DFT results

Calculations on ZrTi4Te8 in #166 with r²SCAN+rVV10 yield an average volume per atom of 27.0 Å³/atom.
Calculations on Sc4Zn2Ga5 in P2/m with r2SCAN meta-GGA yield a wavelength of the reflectance dip of 540 nm and a reflectivity at the bottom of the spectral dip of 48 %.
Calculations on NbAlB4 in #191 with r2SCAN meta-GGA yield a Vzz at the Nb nucleus of 3.86 ×10²¹ V/m², a niobium electric field gradient (EFG) asymmetry parameter of 0.00, a Nb NQCC (absolute value) of 29.8 MHz, a highest pure quadrupole resonance frequency of niobium of 4.97 MHz, a Vzz at the Al nucleus of 0.83 ×10²¹ V/m² and an aluminum electric field gradient (EFG) asymmetry parameter of 0.00.
Calculations on La5ScSe6 in #12 with r²SCAN+rVV10 yield a Drude plasma energy ħΩ_p of 4.49 eV, an RMS Fermi velocity of 5.62 ×10⁵ m/s, a ρ·λ of 14.7 ×10⁻¹⁶ Ω m², a lowest free-carrier plasma energy of 4.38 eV, a largest intraband plasma frequency of 4.67 eV and an electrical resistivity times electron mean free path (ρ·λ) for transport along the best axis of 13.9 ×10⁻¹⁶ Ω m².